| compound | space group | functional | remark | result | lab value |
|---|---|---|---|---|---|
| NbNi4Ga3 | Im-3m | r²SCAN | - | net moment 0.0 μB/atom | - |
| NaAl(TeO3)F2 | P21/c | r²SCAN | - | energy of formation -2.4 eV/atom | - |
| HfCdBi | P4/nmm | isotropic Eliashberg theory in PBEsol | - | superconducting temperature by isotropic Eliashberg theory 0.0 K | - |
| InAlTe3 | Cc | r²SCAN | without LO-TO splitting | top optical phonon 336 cm-1 | - |
| BaBe2Cl6 | C2 | r²SCAN | - | density 2.87 g/cm³; energy above competing phases 36 meV/atom; cohesive energy 3.99 eV/atom | - |
| Nb6SnAs | Pm-3 | r2SCAN+rVV10 | - | density 8.85 g/cm³; energy above competing phases 49 meV/atom; cohesive energy 6.23 eV/atom; states at Fermi level 1.04 per eV per atom | - |
| CdGaAsS | R3m | r²SCAN | - | volume 24 Å³/atom | - |
| BiPtBr | P4/nmm | r2SCAN+rVV10 | - | volume 25 Å³/atom | - |
| ScIr2In | Fm-3m | PBEsol | - | volume 16 Å³/atom | - |
| KNbO3 | R-3 | a fit to the RPA's screening (on r2SCAN's bands) | - | inverse range of the screening 1.35 Å⁻¹ | - |
| Zr2ZnH2 | I4/mmm | r²SCAN | - | energy of formation -0.5 eV/atom | - |
| KNH2 | P21/m | r2SCAN+rVV10 | - | density 1.80 g/cm³; energy above competing phases -104 meV/atom; cohesive energy 3.05 eV/atom | density 1.64 g/cm³ (298 K) |